Computed values

We ran r²SCAN+rVV10 on RuCp2 adsorbed on bare GaN(10-10) (associative (non-dissociative) adsorption at 1.01 nm⁻²) (remark: partly dissociated, with a bond stretched by over 18%) and found that its shortest bond from adsorbate Ru to surface Ga is 2.53 angstrom, its shortest bond from adsorbate C to surface N is 1.48 angstrom, its largest adsorption-induced change in Ru-C bond length is 0.585 angstrom, its largest change in carbon-carbon bond length on adsorption is 0.094 angstrom and its largest adsorption-induced change in C-H bond length is 0.054 angstrom. We ran r²SCAN+rVV10 on RuCp2 adsorbed on bare β-Ga2O3(010) (associative (non-dissociative) adsorption at 0.73 nm⁻²) (remark: the surface is metastable, as it has a lower form) and found that its shortest bond from adsorbate Ru to surface Ga is 2.91 angstrom, its shortest bond from adsorbate C to surface Ga is 2.36 angstrom, its largest adsorption-induced change in Ru-C bond length is 0.059 angstrom and its largest change in carbon-carbon bond length on adsorption is 0.019 angstrom.